Computed values

| Formula | Symmetry | System | Method | Remark | Result |
|---|---|---|---|---|---|
| InGa2As3 | P31m | - | DFT-r2SCAN | - | lattice parameter a 7.100 Å; length of lattice vector c 6.753 Å |
| zinc-blende MnN | F-43m | Ti<sub>Mn</sub>, 1 in 16 | DFT-PBEsol | doubtful: the cells may differ in a second way, such as a distortion that only some of them made, so their differences needn't come from the stated change | lattice parameter a 4.205 Å; mean dopant–neighbour distance over the 4 closest atoms 1.905 Å; volume change per atom -0.075 % |
| Ru<sub>2</sub>GeSi | Fm-3m | Fe<sub>Ru</sub>, 1 in 16 | DFT-r2SCAN | - | lattice parameter a 5.907 Å; mean dopant–neighbour distance over the 8 closest atoms 2.517 Å; volume change per atom -0.777 % |
| In<sub>3</sub>Ga<sub>2</sub>Al<sub>3</sub>N<sub>8</sub> | Cmm2 | - | DFT-r2SCAN | - | lattice parameter a 6.552 Å; b lattice parameter 6.555 Å; length of lattice vector c 9.277 Å |